DFT results

Calculations on one impact of a neutral 25 eV Ar atom on initially adsorbate-free p(2×2) asymmetric-dimer Si(100) slab with Cl added at an areal density of 10.2 nm⁻² (incident along the normal, on a line that passes 1.55 Å from Cl 0.7 Å below the top and 1.81 Å from Cl 1.9 Å below the top, slab at 0 K, depths below the host's highest atom, negative above it) with r2SCAN molecular dynamics (remark: one trajectory, not a mean) yield a nearest-neighbor distance of the projectile at t = 1.2 fs of 3.66 Å, a nearest-neighbor distance of the projectile at t = 7.1 fs of 3.09 Å, a nearest-neighbor distance of the projectile at t = 13 fs of 2.55 Å, a nearest-neighbor distance of the projectile at t = 19.1 fs of 2.12 Å, a nearest-neighbor distance of the projectile at t = 25.7 fs of 1.97 Å and a nearest-neighbor distance of the projectile at t = 32.9 fs of 2.17 Å.

With r2SCAN molecular dynamics, we obtain for one impact of a neutral 8 eV He atom on uncovered W(100) substrate (incident along the normal, on a line that passes 0.55 Å from W at the top and 1.49 Å from W 1.5 Å below the top, slab at 0 K, depths below the host's highest atom, negative above it) (remark: one trajectory, not a mean) a nearest-neighbor distance of the projectile at t = 20.4 fs of 2.13 Å, a nearest-neighbor distance of the projectile at t = 24 fs of 2.61 Å, a nearest-neighbor distance of the projectile at t = 27.4 fs of 2.95 Å, a nearest-neighbor distance of the projectile at t = 30.9 fs of 3.38 Å and a nearest-neighbor distance of the projectile at t = 34.3 fs of 3.67 Å.

With r2SCAN molecular dynamics, we obtain for one impact of a neutral 14.3 eV Xe atom on uncovered Pt(111) substrate (incident at 45° from the normal, on a line that passes 1.59 Å from Pt at the top and 1.69 Å from Pt at the top, slab at 0 K, depths below the host's highest atom, negative above it) (remark: one trajectory, not a mean) a nearest-neighbor distance of the projectile at t = 1.3 fs of 4.43 Å, a nearest-neighbor distance of the projectile at t = 16.5 fs of 3.90 Å, a nearest-neighbor distance of the projectile at t = 30.6 fs of 3.46 Å, a nearest-neighbor distance of the projectile at t = 44.8 fs of 3.10 Å, a nearest-neighbor distance of the projectile at t = 59.1 fs of 2.65 Å and a nearest-neighbor distance of the projectile at t = 74 fs of 2.21 Å.

With r2SCAN molecular dynamics, we obtain for one impact of a neutral 36 eV Ar atom on graphite(0001) slab (incident along the normal, on a line that passes 0.70 Å from C at the top and 0.72 Å from C at the top, slab at 0 K, depths below the host's highest atom, negative above it) (remark: one trajectory, not a mean) a nearest-neighbor distance of the projectile at t = 66.8 fs of 2.89 Å, a nearest-neighbor distance of the projectile at t = 93.7 fs of 2.69 Å, a nearest-neighbor distance of the projectile at t = 113.4 fs of 2.62 Å, a nearest-neighbor distance of the projectile at t = 128.3 fs of 2.92 Å and a nearest-neighbor distance of the projectile at t = 144.3 fs of 3.42 Å.